Calculated properties

formula  space group  case  lab value  functional  remark  calculated E_g [eV]
CuPt-ordered In0.5Ga0.5Sb  -  -2.25% biaxial strain in the (0001) plane  unstrained In0.5Ga0.5Sb (alloy, F-43m): band gap = 0.43 eV  DFT (PBE)  -  0.00
GeBiInTe4  -  sheet, -1.2% uniaxial strain along a shortest lattice vector  -  HSE06 hybrid DFT  doubtful: the cells may differ in a second way, such as a distortion that only some of them made, so their differences needn't come from the stated change  0.44
strontium iron platinum oxide (Sr2FePtO6)  P4/mmm  -  -  HSEsol  -  0.00
tantalum tungsten molybdenum nitride (TaW2Mo3N6)  P3m1  +1.5% biaxial strain in the (11-20) plane  -  rSCAN  -  0.00
yttrium aluminum oxide (YAlO3)  R-3  at 2 GPa  -  HSE06@PBE  -  6.67
InSc2AlN4  P-4m2  -2.25% uniaxial strain along [100]  -  GW (G0W0 from PBE)  -  2.44
AuPb2Ge2  Aea2  -  -  DFT (PBEsol)  -  0.00
barium strontium titanium oxide (BaSrTi2O6)  Pm  at 6 GPa  Ba0.5Sr0.5TiO3 (alloy, Pm-3m): optical gap = 3.96 eV (film)  r²SCANh  doubtful: the cell may not be fully relaxed  3.11
tetragonal BaTiO3  P4mm  +1% uniaxial strain along [001]  BaTiO3 (P4mm): band gap = 3.3 eV (n-type)  vdW-DF-cx  -  1.79
HgCu2SiTe4  Aem2  -  -  WC  -  0.00
scandium gallium oxide (ScGaO3)  C2/m  +2.4% biaxial strain in the (010) plane  -  r2SCAN meta-GGA  -  3.77
LiNO3  R-3c  -  -  GLLB-SC  -  5.55